Simulation summary

formula & system & theory & remark & result \\
\hline
ferroelectric orthorhombic hafnium dioxide & Mg_Hf-Ta_Hf pair, charge -2, spin 1/2, about C1 symmetry, nucleus: O with 1 Ta at 2.03 Å and 2 Hf at 2.11 to 2.15 Å, 2.03 Å from the atom with the most spin & r²SCAN on HSE06 geometries & the electron may be partly the host's own; in a test radical the isotropic part was over 25% off the all-electron value & ¹⁷O isotropic hyperfine coupling constant -1.11 MHz; axial component of the ¹⁷O hyperfine tensor, (A∥ − A_iso)/2 -4.04 MHz \\
magnesium at a Σ5 (001) twist grain boundary in face-centered cubic iridium & solute coverage of 1.35 nm⁻² & RPBE & the same calculation in r2SCAN missed its lab check & strongest-binding-site segregation energy, relative to the most stable site in bulk Ir (negative if bound) -0.53 eV \\